First-principles data

| Compound | Symmetry | Case | Functional | Remark | Result |
|---|---|---|---|---|---|
| trigonal Ag3 As2 Ca3 Sb1 | P31m, no. 157 | neutral Ca monovacancy, 27-atom cell, from the pure elements | HSE06 | doubtful: it includes the strain energy of another functional's geometry | formation energy 3.56 eV |
| rhombohedral CdCN$_{2}$ (cadmium cyanamide) | R$\bar{3}$m, no. 166 | Ti substituting for Cd, 1 in 16 | r²SCAN | - | substitution energy -1.78 eV |
| monoclinic Ag2 Au3 Sn2(100) surface | C2/m, no. 12 | 9.9 Å film | PBEsol | - | work function Φ 4.31 eV |
| hexagonal Mo1 P3 Ta1 W1 | P$\bar{6}$m2, no. 187 | - | r²SCAN+rVV10 | - | electronic DOS in a window of about ±0.4 eV centered on the Fermi energy 0.406 states/eV per atom |
| rhombohedral C3 Nb2 Zr2 | R3m, no. 160 | neutral C interstitial, 28-atom cell | r²SCAN | - | electronic DOS in a window of about ±0.4 eV centered on the Fermi energy 0.376 states/eV per atom |
| orthorhombic Br3 F1 Pd1 Tl2 | Amm2, no. 38 | - | HSE06 | - | computed E$_{gap}$ (HOMO-LUMO) 1.615 eV |
| trigonal Al3 C4 Si2 Ti3 | P$\bar{3}$m1, no. 164 | neutral Al antisite on the Si site, 48-atom cell, from the pure elements | r²SCAN | doubtful: the cells may differ in a second way, such as a distortion that only some of them made, so their differences needn't come from the stated change | formation energy 0.09 eV |
| tetragonal Co4 Mn1 Ni4(100) surface | I4/mmm, no. 139 | 14.8 Å film | HSE12 | - | magnetization M 1.72 μ_B/atom |